{"compound": "PbSiC2", "space_group": "R3m", "system": "neutral Li interstitial, under -1% of biaxial strain in the (0001) plane (on the ordered crystal's own axes), 28-atom cell, from the pure elements", "method": "DFT-PBEsol", "remark": "doubtful: it includes the strain energy of another functional's geometry", "formation energy [eV]": 0.47}
{"compound": "Ga₂Al₃As₄Sb", "space_group": "R3m", "method": "DFT-PBEsol", "formation energy [eV/atom]": -0.32}
{"compound": "TiSiC2", "space_group": "P63mc", "system": "neutral C vacancy (next to 3 Si and 1 Ti), 32-atom cell, from the pure elements", "method": "DFT-PBE", "formation energy [eV]": 2.17}
{"compound": "hcp elemental iron", "system": "(0001) slab, 5.7 Å film", "method": "DFT-PBEsol", "remark": "doubtful", "work function [eV]": 4.42, "measured": "Fe (phase not stated): work function = 4.68 eV (one particular crystal face)"}
{"compound": "In₃GaScAlN₆", "space_group": "Cm", "method": "MACE-MPA-0 (machine-learned potential)", "transverse speed of sound in a polycrystal [km/s]": 3.178, "elastic Debye temperature [K]": 437.8}
{"compound": "CsO", "space_group": "Immm", "system": "(010) surface, 9.5 Å film", "method": "CHGNet 0.3.0 (machine-learned potential)", "surface energy [J/m2]": 0.06}
{"compound": "Al₃GaAs₄", "space_group": "P4̄3m", "method": "PET-OMAD-S+D3(BJ) (machine-learned potential)", "volume [Å³/atom]": 22.2}
{"compound": "HfAl", "system": "thin film exposing the (112̄0) face, about 8 Å thick, with Mg for the outermost Al", "method": "DFT (r2SCAN)", "remark": "doubtful", "density of states within about 0.2 eV of the Fermi level [states/eV per atom]": 0.872}